Calculated properties

PET-OMat-S (machine-learned potential) gives the neutral Hg_Li defect in Hg3 Li1 (P63/mmc, #194) (in the mercury-rich limit, using a cell of 24 atoms) a defect formation energy of 0.4 eV.
PW91 predicts that Au (Fm-3m, #225) (remark: doubtful) has a density of states within about 0.4 eV of the Fermi level of 0.259 states/eV per atom.
optB86b-vdW predicts that D022 NbGa3 (1 0 0) (t_film = 9.4 Å) has a work function of 4.6 eV.
DFT (PBE) gives the neutral V_Si defect (next to 4 Si) in Si7 Sn1 (P-43m, #215) (cell size N_atoms = 32) a computed gap between filled and empty levels of 0.000 eV.